Calculated properties

Formula  Space group  System  Method  Result
indium(III) antimonide(010)  Pmmn, no. 59  8.8 Å thick film  DFT-PBEsol  density of electronic states g(E) within roughly 0.2 eV on either side of the Fermi level 0.385 states/eV per atom
Re  P63/mmc  -  DFT-PBE  density of electronic states g(E) within roughly 0.2 eV on either side of the Fermi level 0.732 states/eV per atom; average v_F 5.232 10⁵ m/s